Calculated properties

| compound | space group | system | functional | remark | result |
|---|---|---|---|---|---|
| β-Si3N4 | - | Li_i, in the growth that favours it most, with chemical potentials relative to the elements of -1.2 eV for Li | r²SCAN with HSE06 band edges | a lower state may be missing; not checked against measurements | formation energy in the +1 charge state with the Fermi level at the valence band maximum -1.80 eV; E_form (E_F at midgap) 1.09 eV |
| wurtzite InN | P63mc | Mo_In, with chemical potentials relative to the elements of -1.07 eV for Mo and 0 eV for In | r²SCAN with HSE06 band edges | an unsure finite-size correction; not checked against measurements | formation energy in the +3 charge state with the Fermi level at the valence band maximum -3.01 eV; E_form (E_F at midgap) -1.99 eV |
| HfSiO4 | I41/amd | Ru_Hf, with the pure elements as reservoirs | DFT-HSE06 | a hybrid suits this metal reservoir poorly; not checked against measurements | formation energy in the -2 charge state with the Fermi level at the valence band maximum 18.22 eV; formation energy in the -4 charge state with the Fermi level at the valence band maximum 30.79 eV |
| InAl7N8 | Cm | Ca on Al's site, an ordered alloy, on the 2a site with 4 N neighbours at a mean 1.91 Å, with chemical potentials relative to the elements of -2.43 eV for Ca and -3.06 eV for Al | r²SCAN with HSE06 band edges + a polaron self-interaction correction | not converged with the cell's size; not checked against measurements | formation energy in the 0 charge state with the Fermi level at the valence band maximum 3.24 eV |
| ferroelectric orthorhombic ZrO2 | - | P_O, on the 4a site with 3 Zr + 1 O neighbours at a mean 2.23 Å, in the growth that favours it most, with chemical potentials relative to the elements of -0.14 eV for P and -4.1 eV for O | r²SCAN with HSE06 band edges | an unsure finite-size correction; not checked against measurements | formation energy in the +5 charge state with the Fermi level at the valence band maximum -9.67 eV |
| ordered Hf0.5Zr0.5O2 | P21 | Cu_Hf, an ordered alloy, in the growth that favours it most, with chemical potentials relative to the elements of -0.47 eV for Cu and -9.21 eV for Hf | r²SCAN with HSE06 band edges | not checked against measurements | formation energy in the +3 charge state with the Fermi level at the valence band maximum 1.03 eV; formation energy in the +2 charge state with the Fermi level at the valence band maximum 1.65 eV; formation energy in the +1 charge state with the Fermi level at the valence band maximum 2.23 eV; formation energy in the 0 charge state with the Fermi level at the valence band maximum 3.45 eV; formation energy in the -1 charge state with the Fermi level at the valence band maximum 4.41 eV; formation energy in the -2 charge state with the Fermi level at the valence band maximum 6.33 eV |
| alpha-As2Te3 | C2/m | Hf_As, on the 4i site with 6 Te neighbours at a mean 2.87 Å, in the growth that favours it most, with chemical potentials relative to the elements of -2.98 eV for Hf and 0 eV for As | r²SCAN+rVV10 with HSE06 band edges + a hydrogenic model with r²SCAN's band mass | not checked against measurements | formation energy in the 0 charge state with the Fermi level at the valence band maximum 0.88 eV |
| tetragonal perovskite TiPbO3 | - | Ru_Ti, in the growth that favours it most, with chemical potentials relative to the elements of 0 eV for Ru and -6.58 eV for Ti | r²SCAN with HSE06 band edges | not converged with the cell's size; the defect may not keep this charge in a larger cell; not checked against measurements | formation energy in the +3 charge state with the Fermi level at the valence band maximum -0.52 eV |
| B-Ta2O5 | - | Cu_i, in the growth that favours it most, with chemical potentials relative to the elements of 0 eV for Cu | r²SCAN with HSE06 band edges + a hydrogenic model with r²SCAN's band mass | a lower state may be missing; not checked against measurements | formation energy in the 0 charge state with the Fermi level at the valence band maximum 2.68 eV |
| antimonselite (Sb2Se3) | - | Ga_Sb, on the 4c site with 5 Se neighbours at a mean 2.84 Å, with the pure elements as reservoirs | DFT-HSE06 | a lower state may be missing; not checked against measurements | formation energy in the -2 charge state with the Fermi level at the valence band maximum 2.08 eV |
| cubic Y2O3 | Ia-3 | interstitial N, in the growth that favours it most, with chemical potentials relative to the elements of -1.03 eV for N | r²SCAN with HSE06 band edges | a lower state may be missing; the guest may have taken a host atom's site; not checked against measurements | formation energy in the -3 charge state with the Fermi level at the valence band maximum 14.70 eV |
| low quartz (SiO2) | - | Al_i, in the growth that favours it most, with chemical potentials relative to the elements of -1.5 eV for Al | r²SCAN with HSE06 band edges | a lower state may be missing; not checked against measurements | formation energy in the +1 charge state with the Fermi level at the valence band maximum -0.01 eV; formation energy in the 0 charge state with the Fermi level at the valence band maximum 5.94 eV; formation energy in the -1 charge state with the Fermi level at the valence band maximum 11.69 eV; formation energy in the -2 charge state with the Fermi level at the valence band maximum 19.93 eV; E_form (E_F at midgap) 3.89 eV |
| Al2MgO4 spinel | Fd-3m | B_Al, in the growth that favours it most, with chemical potentials relative to the elements of -5.1 eV for B and -6.71 eV for Al | r²SCAN with HSE06 band edges | not checked against measurements | formation energy in the 0 charge state with the Fermi level at the valence band maximum 2.89 eV; formation energy in the -1 charge state with the Fermi level at the valence band maximum 9.79 eV; formation energy in the -2 charge state with the Fermi level at the valence band maximum 16.65 eV; E_form (E_F at midgap) 2.89 eV |
| cuprite Cu2O | - | Na_i, in the growth that favours it most, with chemical potentials relative to the elements of -1.89 eV for Na | r²SCAN with HSE06 band edges | a lower state may be missing; the defect may not keep this charge in a larger cell; not checked against measurements | formation energy in the -1 charge state with the Fermi level at the valence band maximum 5.10 eV |
| ordered ZnSe0.25S0.75 | P-43m | Sb_Se, an ordered alloy, in the growth that favours it most, with chemical potentials relative to the elements of -0.15 eV for Sb and -1.7 eV for Se | r²SCAN with HSE06 band edges | an unsure finite-size correction; not checked against measurements | formation energy in the +5 charge state with the Fermi level at the valence band maximum 0.75 eV; formation energy in the +4 charge state with the Fermi level at the valence band maximum 0.96 eV; formation energy in the +3 charge state with the Fermi level at the valence band maximum 1.08 eV |
| zinc-blende GaP | - | Mg_Ga, in the growth that favours it most, with chemical potentials relative to the elements of -1.25 eV for Mg and -0.86 eV for Ga | r²SCAN with HSE06 band edges | not checked against measurements | formation energy in the -1 charge state with the Fermi level at the valence band maximum 1.58 eV; E_form (E_F at midgap) 0.45 eV |